First-principles data

With HSE06, we obtain for KAg₂IrCl₆ in R3̄ a computed bandgap of 3.68 eV. Calculations on LaSc2 in C2/m with r2SCAN yield a formation enthalpy of 0.08 eV atom⁻¹. With r2SCAN, we obtain for K2TiOS2 in C2/c an EFG V_zz (K) of 1.88 ×10²¹ V/m², a K quadrupolar asymmetry parameter η_Q of 0.62, a magnitude of the K quadrupole coupling constant of 2.75 MHz, a highest nuclear quadrupole resonance frequency of potassium of 1.46 MHz, an EFG V_zz (Ti) of 3.74 ×10²¹ V/m² and a Ti quadrupolar asymmetry parameter η_Q of 0.77. With r2SCAN, we obtain for TlCrO₄F in C2/m an O 2p orbital occupancy per atom of 4.7, a centre of gravity of the occupied O 2p states with respect to the top of the valence band of -1.92 eV, a F 2p orbital occupancy per atom of 5.6 and a centre of gravity of the occupied F 2p states with respect to the top of the valence band of -2.17 eV.